Crystal & Space group & Functional & Remark & Energy of formation [eV/atom] \\
\hline
V₄FeSiC₂ & I4/mcm & GGA-PBE & - & -0.39 \\
Ti₂V & P6̄m2 & revPBE & doubtful: it includes the strain energy of another functional's geometry & 0.11 \\
lacunar spinel Mo₄GaSe₈ & - & GGA-PBE & - & -0.59 \\
CsRbSiBrI₅ & Imm2 & GGA-PBEsol & - & -1.08 \\
MnPtCo₂ & P4mm & optB88-vdW & doubtful: it includes the strain energy of another functional's geometry & -0.02 \\
TiWNi3Al3 & R3m & PW91 & doubtful: it includes the strain energy of another functional's geometry & -0.30 \\
Zr₄In₂BO & P3̄m1 & r2SCAN meta-GGA & - & -1.01 \\
MnFe₃Pt₂Co₂ & Pmmm & GGA-PBEsol & - & -0.04 \\